Calculated properties

According to r2SCAN+D4, Sr2AuO2Br (R-3m) (remark: doubtful) has a direction-averaged hole mass m_h (harmonic mean) of 6.381 mₑ.